Simulation summary

With r2SCAN+rVV10, we obtain for Br5 Cd2 Cl2 Cs3 in I4/mmm, no. 139 an electric field gradient Vzz at Cd of -2.91 ×10²¹ V/m², an electric field gradient asymmetry η at the cadmium nucleus of 0.00, an electric field gradient Vzz at Cl of 8.00 ×10²¹ V/m², an electric field gradient asymmetry η at the chlorine nucleus of 0.00, a magnitude of the Cl quadrupole coupling constant of 15.8 MHz and a maximum chlorine nuclear quadrupole resonance (NQR) frequency of 7.90 MHz. With HSE, we obtain for F2 O1 Sn2 in P42/nmc, no. 137 a calculated band-gap energy of 3.08 eV. Calculations on B2 Co3 U1 in P6/mmm, no. 191 with r²SCAN yield an average volume of uranium atoms by Bader partitioning of 17.2 Å3, an average volume of cobalt atoms by Bader partitioning of 10.2 Å3 and an average volume of boron atoms by Bader partitioning of 8.0 Å3. With r2SCAN + spin-orbit coupling, we obtain for ZrTiPt2Sn2 in Pm a magnitude of the valence-band spin splitting of 0.00 meV, a magnitude of the conduction-band spin splitting of 9 meV and a spin-splitting strength α in the conduction band of 0.18 eV Å. Calculations on Cr1 F4 O2 in P-1, no. 2 with r2SCAN+rVV10 yield a magnitude of the O quadrupole coupling constant of 7.97 MHz and a maximum oxygen nuclear quadrupole resonance (NQR) frequency of 2.35 MHz. Calculations on Mn2 N1 Ru1 Zn1 in P4/mmm, no. 123 with r²SCAN yield a maximum spin moment within an atomic sphere of 3.01 Bohr magnetons and an energy difference E_non-AM − EAM between the most stable non-altermagnetic and altermagnetic orders of -88 meV per magnetic atom. Calculations on Ce1 Cl8 Cs2 in C2/m, no. 12 with r2SCAN+rVV10 yield an avg. Bader charge (Cs) of 0.89 e, an avg. Bader charge (Ce) of 2.20 e and an avg. Bader charge (Cl) of -0.50 e. With r2SCAN+U, we obtain for Bi1 Cu1 O6 Te1 in P42nm, no. 102 a net spin moment of 0.00 Bohr magnetons per atom. With r²SCAN, we obtain for Ni4 Ru1 Sc5 in P4/mmm, no. 123 a bulk modulus of 122 GPa. Calculations on Au1 Ba4 Sr3 in P4/mmm, no. 123 with r²SCAN yield a net spin moment of 0.07 Bohr magnetons per atom. With r²SCAN, we obtain for TiCrNi14 in P4/mmm a ρ × λ (worst axis) of 15.9 ×10⁻¹⁶ Ω m² and a degree of spin polarization of the current of 18 %. Calculations on Ho2MgGe2 in P4/mbm with r²SCAN yield an elastic modulus c11 of 141 GPa, an elastic modulus c12 of 45.1 GPa, an elastic modulus c13 of 52.4 GPa, an elastic modulus c33 of 149 GPa, an elastic modulus c44 of 81.8 GPa and an elastic modulus c66 of 72.6 GPa.